DFT results

Calculations on LiCrPBr (space group P3m1, no. 156) (under biaxial strain of +1.5% in the (0001) plane) with SevenNet-l3i5 (machine-learned potential) yield a strain-induced change in total energy of 2.718 meV per atom and a mean in-plane normal stress in the tension-positive convention of 1.523 GPa.
With r2SCAN, we obtain for Cu2GaInO4 (space group P-3m1, no. 164) an electron band mass of 0.48 m_e.
With PBE, we obtain for HgZn7Se4S4 (space group Pm, no. 6) (under biaxial strain of -1% in the (001) plane) a cell volume per atom of 22.3 Å^3/atom.
Calculations on VS2 (space group P-3m1, no. 164) with PBE+D3(BJ) yield a DOS within ~0.2 eV of EF of 0.685 states/eV per atom, a mean carrier speed at the Fermi energy of 3.406 10⁵ m/s, a shear modulus (VRH average) of 44.59 GPa, a VRH-averaged elastic modulus E of 105.3 GPa, a second-order elastic constant C11 of 196.3 GPa and a second-order elastic constant C12 of 30.95 GPa.
Calculations on SrCaZr2O6 (space group P4mm) with r2SCAN (remark: doubtful) yield a reciprocal of the direction-averaged inverse hole effective mass of 1.704 m_e.
Calculations on LiAg3O2 (space group Ibam, no. 72) (under biaxial strain of +1% in the (001) plane) with PBE yield a reciprocal of the direction-averaged inverse hole effective mass of 0.592 m_e, a strain-induced change in total energy of 0.911 meV per atom and a mean in-plane normal stress in the tension-positive convention of 1.161 GPa.
With GFN1-xTB (tight binding), we obtain for NbWS4 (space group Cm, no. 8) a cell volume per atom of 16.3 Å^3/atom.
Calculations on HfTiTaN3 (space group P-3m1, no. 164) with optB88-vdW yield a DOS within ~0.4 eV of EF of 0.401 states/eV per atom.
Calculations on YPtSn2 (space group P4/mmm, no. 123) with PBE yield a DOS within ~0.2 eV of EF of 0.495 states/eV per atom, a shear modulus (VRH average) of 24.24 GPa, a VRH-averaged elastic modulus E of 66.44 GPa, a second-order elastic constant C11 of 110.5 GPa, a second-order elastic constant C12 of 90.56 GPa and a second-order elastic constant C13 of 63.71 GPa.
Calculations on scotlandite (PbSO3) ([001] axis strained uniaxially by +2%) with PET-OMat-S (machine-learned potential) yield a strain-induced change in total energy of 0.743 meV per atom and a longitudinal stress in uniaxial tension (+) or compression (−) of 0.780 GPa.
Calculations on Mg2Cd2SeTe3 (space group Amm2, no. 38) ([001] axis strained uniaxially by -1%) with PBE yield a strain-induced change in total energy of 0.238 meV per atom and a longitudinal stress in uniaxial tension (+) or compression (−) of -0.228 GPa.
With LDA, we obtain for SnMg3Hf4O12 (space group Im-3) a theoretical minimum direct band gap of 4.019 eV.
Calculations on Cd5OSe4 (space group I4/mmm, no. 139) with MACE-MPA-0 (machine-learned potential) yield a shear modulus (VRH average) of 25.43 GPa, a VRH-averaged elastic modulus E of 66.14 GPa, a second-order elastic constant C11 of 97.12 GPa, a second-order elastic constant C12 of 42.67 GPa, a second-order elastic constant C13 of 35.98 GPa and a second-order elastic constant C33 of 78.02 GPa.
Calculations on MgZn2O3 (space group P6_3mc, no. 186) with PBEsol yield a lattice parameter a of 3.256 Å, a lattice constant c of 15.50 Å, a crystallographic density Dx of 4.739 g/cm3 and an average nearest-neighbour interatomic distance of 1.973 Å.
Calculations on AgNiAsI (space group R3m, no. 160) with PET-OMat-S (machine-learned potential) yield a cell volume per atom of 22.4 Å^3/atom.
Calculations on Cd4S3Se (space group R-3m, no. 166) (1.5 GPa) with PBEsol yield a cell volume per atom of 20.3 Å^3/atom.
Calculations on PtSi (space group P213) (on the lattice of CoSi) with PBE (remark: without LO-TO splitting) yield a top zone-centre optical mode of 513 cm-1.
With PET-MAD-S 1.6 (machine-learned potential), we obtain for GaAlP2 (space group P-4m2, no. 115) (1.5 GPa) a cell volume per atom of 20.0 Å^3/atom.
Calculations on GaAl2BN4 (space group Pm, no. 6) (12 GPa) with PBE yield a longest center-to-vertex distance in the N coordination polyhedron of 1.972 Å and a (V − V0)/V0 of -5.081 %.
With SevenNet-0 (machine-learned potential), we obtain for ZnSc2O4 spinel a heat of formation of -2.94 eV atom⁻¹.
Calculations on In6PAs5 (space group P3m1) (+1.2% biaxial strain in the (0001) plane) with GFN1-xTB (tight binding) yield a cell volume per atom of 28.2 Å^3/atom.
With HSE06@PBE, we obtain for Cs2CdSe2O6 (space group R-3m, no. 166) (under biaxial strain of -0.75% in the (10-10) plane) a theoretical minimum direct band gap of 5.739 eV.
Calculations on MoTaSi2 (space group Pmm2, no. 25) (2.5 GPa) with r2SCAN yield a DOS within ~0.4 eV of EF of 0.514 states/eV per atom.
Calculations on Ta2NbC3 (space group Pmc2_1, no. 26) with PBE yield a DOS within ~0.4 eV of EF of 0.445 states/eV per atom.